Crystal  Space group  Theory  Remark  Result
Ca2DyRuO6  C2/m  r²SCAN+rVV10  4f levels left out  computed energy band gap 1.13 eV
CaFe2P2  I4/mmm, tetragonal  r²SCAN+rVV10  -  shear modulus G 44 GPa; Young modulus 107 GPa
FeAl2B2  P4/mbm  r²SCAN  -  density ρ 4.59 g/cm^3; E_compound − E_competing phases 61 meV atom⁻¹; cohesion energy 4.97 eV/atom; N(EF) 0.30 per eV per atom
Cs12Pb11GaBr24Cl12  Cm  HSEsol  -  computed energy band gap 1.13 eV